At the r2SCAN level, tetragonal Ga₂SnTe (space group P4̄m2) (carriers: holes, per-atom: 0.1) shows a superconducting Tc at 0.1 holes/atom (r2SCAN) of 2.5 K, an anisotropic Tc at a doping of 0.1 holes per atom (r2SCAN) of 2.6 K, an e-ph coupling parameter for 0.1 doped holes per atom using the r²SCAN functional of 0.65 and a r2SCAN logarithmically averaged phonon energy ħω_log at a doping of 0.1 holes per atom of 8.8 meV.